MoP in No. 187, Ge impurity, rich limits set by the pure elements or spontaneous vacancies, ignoring other compounds by PBEsol on r²SCAN geometries (remark: the same calculation in r2SCAN missed its lab check) => equilibrium activation energy Q for diffusion via P vacancies in the Mo-rich limit, measured from its lowest-energy site 3.57 eV, Q (V_P mechanism, equilibrium, P-rich, from the most stable site) 5.09 eV